Simulation summary

Ga1 Ge2 Sc1 Te5 [#156]
functional: rVV10
remark: doubtful: the cell and its end members may not have kept one structure
ΔH$_{mix}$ relative to Ge$_2$Ga$_2$Te$_5$ (P$\bar{3}$m1) and Ge$_2$Sc$_2$Te$_5$ (P$\bar{3}$m1): -12.68 meV per atom

Hf1 S4 Sn1 [#74]
functional: GGA-PBEsol
volume per atom: 22.8 Å3/atom